Crystal; Space group; Theory; Number of 3d electrons per scandium atom in filled states; Normalized first moment of the occupied Sc 3d projected density of states about E_F [eV]; Number of 5d electrons per iridium atom in filled states; Normalized first moment of the occupied Ir 5d projected density of states about E_F [eV]; Number of 3d electrons per zinc atom in filled states; Normalized first moment of the occupied Zn 3d projected density of states about E_F [eV]
Sc4Ir2Zn; R-3m, #166; r2SCAN; 1.9; -2.13; 8.2; -2.91; 9.9; -7.46